DFT results

rhombohedral SnHgPbTe₃ in #160 by r2SCAN+rVV10 -> volume 34.0 Å3/atom
hexagonal LuRbI₃ in #194 by r2SCAN+rVV10 -> volume 39.9 Å3/atom
tetragonal FeThSi in #129 by r²SCAN -> volume 19.2 Å3/atom
Sc2In6SnC in R-3m by r²SCAN -> volume 23.1 Å3/atom